DFT results

Compound	Symmetry	Method	Result
YNbAl	P4/nmm	r2SCAN	colour CIELAB (L*) 76; colour CIELAB (a*) 1; colour CIELAB (b*) 1; colour CIELAB (C*) 2
C2H5Cu2N5O5S	P21/c	r2SCAN+rVV10	field gradient Vzz (S) 1.98 ×10²¹ V/m²; field gradient's asymmetry (S) 0.80; quadrupole coupling size (S) 3.32 MHz; highest NQR line (S) 1.83 MHz
RbMgTiF6	Imma	r2SCAN+U	volume 15.4 Å³/atom
TlInHfBr6	P-31c	r2SCAN+rVV10	electrons per atom (filled shells, Hf 5d) 2.5; electrons per atom (filled shells, Br 4p) 5.3; band centre from the valence band top (filled shells, Br 4p) -2.42 eV